| crystal | case | functional | remark | result |
|---|---|---|---|---|
| TiN(111) capped by 1 ML O in the next-layer N positions, with one in three O bearing H | H2 adsorbed on a full inhibitor layer of trimethoxy(propyl)silane (bound by Si(nPr)(OMe)3 + H* → SiC5H13O2* + CH4O; 1.8 per nm²), slab cell with a surface area of 1.62 nm² | transition-state theory on r2SCAN+rVV10 | this method missed its lab check on layers' densities and losses | molecular desorption activation energy from the local Arrhenius slope at 250 °C 0.03 eV; log10 of the attempt frequency for molecular desorption in s⁻¹ at 250 °C 13.0; log10[k_des,mol (s⁻¹)] at 150 °C 12.6; log10[k_des,mol (s⁻¹)] at 250 °C 12.7; log10[k_des,mol (s⁻¹)] at 350 °C 12.7; log10[k_des,mol (s⁻¹)] at 450 °C 12.7 |
| OH-terminated amorphous HfO2 (6.7 OH nm⁻²) | reaction [C6H6N]* + InMe3 → Me* + [C6H6N]InMe2 (InMe3 = trimethylindium) at a full inhibitor layer of aniline (bound by aniline + OH* → C6H6N* + H2O; 4.2 per nm²), less one molecule per cell,, slab cell with a surface area of 1.19 nm² | optB88-vdW//r2SCAN+rVV10 | not checked against measurements; from a constrained structure, not a true saddle; one patch of a glass that a learned potential made; the products lie above the transition state | TS energy relative to separated reactants 0.14 eV |